Simulation summary

With r2SCAN, we obtain for the recoil ejection of F from the surface of clean Mo(100) surface after addition of 10.1 F/nm² (kick along the outward normal to the F atom, which has 2 F-Mo bonds to the surface and is outermost, 0.79 nm² cell at 0 K) a mean d_F-Mo to the surface prior to the kick of 2.12 angstrom, a q_Bader of the kicked F (before the kick) of -0.66 e and a mean Bader charge on the bonded Mo neighbors before the kick of 0.59 e.